Calculated properties

r²SCAN molecular dynamics predicts that the recoil ejection of Zn from the surface of reconstructed a-InGaZnO$_4$ surface with OH, where Cl has displaced OH at 3.4 per square nanometre (kick along the outward normal to the Zn atom, which has 3 Zn-O and 1 Zn-Cl bonds to the surface and lies 1.79 Å below the highest atom, 1.16 nm² cell at 0 K, one trajectory after a recoil of 14.59 eV) (remark: a learned potential made the glass) has a ZnO desorption angle, measured from the normal as it comes clear of 36 deg, a surface-parallel component of the ZnO translational energy at escape of 0.62 eV, an internal (rotational + vibrational) kinetic energy of the ejected ZnO as it comes clear of 0.07 eV, a lattice kinetic energy as the departing ZnO clears the slab of 2.13 eV and a maximum atomic displacement in the slab as the ZnO clears the surface of 1.28 Å. r²SCAN molecular dynamics predicts that the recoil ejection of SiCl from the surface of amorphous Si$_3$N$_4$ bearing NH$_2$ and NH, reconstructed and then loaded with 0.9 HCl per square nanometre (kick along the outward normal to the group SiCl as a whole, which has 3 Si-N bonds to the surface and whose Si lies 2.31 Å below the highest atom, 1.16 nm² cell at 0 K, one trajectory after a recoil of 31.97 eV) (remark: a learned potential made the glass) has a θ$_{exit}$ (from the surface normal, as the Si comes clear) of 25 deg, a lateral kinetic energy of the Si atom as it clears the surface of 0.37 eV, a substrate kinetic energy as the silicon atom escapes from the surface of 1.86 eV and a maximum substrate atom displacement at the moment of Si escape of 1.05 Å. r²SCAN molecular dynamics gives the recoil ejection of ZnF from the surface of wurtzite-phase ZnO (10$\bar{1}$0), bare prior to replacing O with 2 F (6.0 per square nanometre) (kick along the outward normal to the group ZnF as a whole with ligands that it shared with its neighbours, which has 1 Zn-O, 2 Zn-F and 1 F-Zn bonds to the surface and whose Zn lies 0.75 Å below the highest atom, 1.34 nm² cell at 0 K, one trajectory after a recoil of 12.09 eV) (remark: may be off, as the trajectory didn't conserve energy well) a ZnF$_2$ desorption angle, measured from the normal as it comes clear of 25 deg, a surface-parallel component of the ZnF$_2$ translational energy at escape of 0.24 eV, an internal (rotational + vibrational) kinetic energy of the ejected ZnF$_2$ as it comes clear of 0.46 eV, a lattice kinetic energy as the departing ZnF$_2$ clears the slab of 2.31 eV and a maximum atomic displacement in the slab as the ZnF$_2$ clears the surface of 4.19 Å.